Formula & Symmetry & Case & Method & Density of electronic states g(E) within roughly 0.4 eV on either side of the Fermi level [states/eV per atom] \\
\hline
Ti8In2N4SeS & Imm2 & - & HSE06 hybrid DFT & 0.402 \\
CaY$_{2}$Au$_{3}$ & P4/mmm, No. 123 & Pt$_{\mathrm{Au}}$ defect (14-fold site), 1 out of 12 & r²SCAN+rVV10 & 0.546 \\
orthorhombic PtSi & Pnma & Ag substituting for Si, 1 in 16 & r2SCAN meta-GGA & 0.206 \\
D022 VAl$_{3}$ & - & Zr$_{\mathrm{Al}}$ defect (site 2 of 2), 6.67% Zr substitution & HSE06 hybrid DFT & 0.244 \\
Nb$_{5}$V$_{3}$C$_{3}$N$_{5}$ & P3m1, No. 156 & Hf$_{\mathrm{Nb}}$ defect (site 1 of 5), 5% Hf substitution & r²SCAN+D3(BJ)-ATM & 0.509 \\
Cu$_{2}$InBi$_{2}$Se$_{2}$O$_{4}$ & I4/mmm, No. 139 & Sn$_{\mathrm{In}}$ defect, 1 out of 4 & vdW-DF3-opt1 & 0.242 \\
Ti8N4O & P-4m2 & - & HSE06 hybrid DFT & 0.422 \\
TaRh5Ga4 & P4/mmm & neutral Rh vacancy (14-fold site), 40-atom cell & DFT (PBEsol) & 0.401 \\
Pd$_{6}$CuAs & C2/m, No. 12 & - & HSE06 hybrid DFT & 0.409 \\
B2 IrAl & Pm-3m & - & r²SCAN+D3(BJ)-ATM & 0.312 \\
Nb3Mo4 & R-3 & W substituting for Nb, 1 in 12 & DFT (PBEsol) & 0.585 \\
RuRh$_{2}$Al$_{3}$ & P4/mmm, No. 123 & - & r²SCAN+SOC & 0.278 \\
La$_{8}$Rh$_{5}$Co & I$\bar{4}$, No. 82 & - & DFT (PBEsol) & 0.593 \\
TiSn$_{2}$TaSe$_{8}$ & C2/m, No. 12 & Va$_{\mathrm{Se}}$ (q = 0) defect (site 1 of 4), 24 atoms per supercell & r²SCAN+SOC & 0.357 \\
A15 Ti$_{3}$Au & - & Cr$_{\mathrm{Au}}$ defect, 1 out of 8 & r2SCAN meta-GGA & 1.156 \\
NbPdGe & P-62m & neutral Nb vacancy, 27-atom cell & r2SCAN meta-GGA & 0.598 \\